formula  space group  system  method  result
SrCa5S6  C2/m  H interstitial defect (H_i)  r2SCAN with HSE06 band edges  transition level ε(-/+) measured from the VBM 2.16 eV; transition level ε(-/+) measured down from the CBM 1.26 eV
KAgHfTe2Se  P21/m  substitutional F impurity at the Se site (FSe)  HSE06 hybrid DFT  transition level ε(0/+) measured from the VBM 0.59 eV; transition level ε(0/+) measured down from the CBM 0.03 eV
CsWCl6  C2/c  (10-1) surface, ending in Cl over Cl and Cl, from the bulk band edges  r2SCAN+U+rVV10  valence band maximum below the vacuum level 6.76 eV
baddeleyite-type TaON  -  Ta-site vacancy (VTa), optimal growth conditions for forming the defect  r2SCAN with HSE06 band edges  E_form at the VBM (q = -3) 15.26 eV; E_form at the VBM (q = -4) 16.80 eV; E_form at the VBM (q = -5) 18.83 eV